Calculated properties

CdZnSe2 (space group I-42d) / r²SCAN+rVV10 / average Bader volume of Cd 21.7 Å3 / average Bader volume of Zn 14.7 Å3 / average Bader volume of Se 32.2 Å3
NpOS (space group P4/nmm, no. 129) / r²SCAN / average Bader volume of Np 16.5 Å3 / average Bader volume of O 10.4 Å3 / average Bader volume of S 22.2 Å3